Calculated properties

Crystal	Case	Theory	Remark	Result
amorphous SiO2 surface at a coverage of 4.1 OH per nm²	I atom (bonded to Hf; I-Hf 2.69 Å; one of 2 alike) of intact adsorbed HfI4, coverage = 0.69/nm2	r²SCAN ΔSCF on r²SCAN+rVV10 geometries	not checked against measurements; one small patch, and a learned potential made the glass; the surface is metastable, as it has a lower form	I 3d5/2 BE shift (reference: I attached to Hf in HfI4 vapor) -1.58 eV; initial-state component of the I 3d5/2 binding energy shift with respect to I bound to Hf in gaseous HfI4 -0.96 eV; I 3d5/2 BE shift due to final-state effects, referenced to I bound to Hf in HfI4 vapor -0.62 eV
amorphous In-Ga mixed oxide with a molar In-to-Ga ratio of 3:1	Ga atom (bonded to 4 O at 1.83 to 1.91 Å) (the lower in coupling of 2 such), pristine, quenched model 3	HSE06 on r²SCAN geometries	such values missed their lab check; a learned potential made the glass; the sign means little, as η is near 1	gallium-71 quadrupolar coupling C_Q -9.2 MHz
H-passivated Ge(001)-2×1	band of the twist of GeH2 bonded to two Ge (mixed with the wag of GeH2 bonded to two Ge; 2 modes per cell) at the reacting site before the step H* + H* → H2(g) (with both atoms from the first of two neighbouring top atoms that aren't dimerised (GeH-H and GeH-H); each site atom also has an outer H), in-plane cell area of 2.6 nm²	PBEsol	not checked against measurements; rough, from few k-points	absolute IR intensity A per cell (E ∥ surface, both directions summed) 530 km/mol
bare TiN(100) slab	reaction Ru(chd)(CO)3 → Ru(chd)(CO)2* + CO* (Ru(chd)(CO)3 = tricarbonyl(1,3-cyclohexadiene)ruthenium) at a full inhibitor layer of acetic acid (bound by AcOH → C2H3O2* + ½ H2; 5.6 per nm²), A = 1.78 nm² per cell	rev-vdW-DF2//r²SCAN+rVV10	not checked against measurements; from a constrained structure, not a true saddle; its electronic state is in doubt	activation energy Ea referenced to the adsorbed state 3.83 eV
a-InGaZnO4	O atom (bonded to 2 In and 1 Zn at 1.99 to 2.08 Å), pristine, quenched model 5	r2SCAN	such values missed their lab check; a learned potential made the glass	¹⁷O NMR quadrupolar coupling parameter C_Q 3.18 MHz; quadrupole asymmetry parameter η 0.45
a free-standing (101) film of 6 cation layers cut from anatase (I41/amd) TiO2	bare	one-shot HSE06 on r²SCAN+rVV10 orbitals and geometries	not checked against measurements; one-shot gaps come out too wide in this compound; the k-mesh can miss a band edge	electron affinity (EA) based on the bulk conduction band edge, averaged over the top and bottom surfaces 4.38 eV
initially bare α-Al2O3(0001), after adsorbing 5.1 HCl per nm²	reaction HCl(g) → HCl(surface, split or whole), 1.37 nm² cell	r²SCAN+rVV10	not checked against measurements	avg. reaction energy, zero to current coverage -2.09 eV; average ΔE of reaction over the coverage range from 2.9 per nm² to the present coverage -1.96 eV
H-covered Si(001)-2×1, with one C atom just under the site	reaction Ge2H6(g) + H* → GeH3* + GeH4(g) (exchange with a surface group; the molecule's Ge atom gives one of its own H atoms to the leaving group, and takes the surface's) at a surface Si atom, 2.36 nm² cell	transition-state theory on ωB97M-V//r²SCAN+rVV10	not checked against measurements	log10 k (s⁻¹) for barrier crossing from the adsorbed state, 800 °C 5.7; log10 k (s⁻¹) for barrier crossing from the adsorbed state, 1000 °C 7.0